crystal	system	functional	remark	log10 of the binding constant at 25 °C
aqueous-phase substitution reaction [Cu(C2H8N2)(H2O)]⁺ + C2H8N2 → [Cu(C2H8N2)2]⁺ + H2O	ligand, in any protonation state: ethylenediamine	PBE0-D3(BJ)/SMD//B3LYP-D4 with no outer waters	the same calculation in ωB97M-V/SMD missed its lab check; the method's mean absolute error on like measurements is 8.8 log units	7.8